Simulation summary

AgAuF3 (Pmmn) / r²SCAN / V/N: 14.9 Å^3/atom
monoclinic C13H21NO2S2 (P21, monoclinic) / r²SCAN+rVV10 / electron effective mass m*: 8.30 m₀